Computed values

We ran r²SCAN+U, scaled to measurement on Mg7Al22O40 [Cm, monoclinic] (ion: Mn2+) and found that its Mn²⁺ emission energy (r2SCAN+U) is 2.275 eV.

We ran r²SCAN+U, scaled to measurement on ordered Mg0.8Hg0.2S [R3m, rhombohedral] and found that its Mn²⁺ emission energy (r2SCAN+U) is 2.27 eV.

When double perovskite Ba2CaTeO6 is calculated with r²SCAN+U, scaled to measurement, the Mn²⁺ emission energy (r2SCAN+U) is 2.35 eV.

We ran r²SCAN+U, scaled to measurement on zinc tungsten oxide [P2/c, monoclinic] and found that its Mn²⁺ emission energy (r2SCAN+U) is 1.74 eV.